DFT results

We ran r2SCAN on CoRu₇ (space group #123) (ε_[001] = +1.6%, uniaxial) and found that its V/N is 13.2 Å3/atom.